crystal & space group & method & remark & calculated E_gap [eV] \\
\hline
CsYZn2Cl8 & R-3 & HSE06 & - & 5.2 \\
Ca4GaSi3 & Pmm2 & r²SCAN & - & 0.0 \\
Cs2LiInP2 & Ibam & HSE06 & - & 1.9 \\
Ce3Pr4PmN8 & R-3m & r²SCAN & 4f levels left out & 0.0 \\